{"compound": "TiAu2Zn2", "space_group": "Cmcm", "system": "(010) surface, 8.6 Å film", "method": "PET-OMAD-S (machine-learned potential)", "surface energy γ [J m-2]": 1.20}
{"compound": "Cd5ZnO6", "space_group": "C2/m", "system": "(010) surface, 14.7 Å film", "method": "r2SCAN+D3(BJ)-ATM", "surface energy γ [J m-2]": 1.53}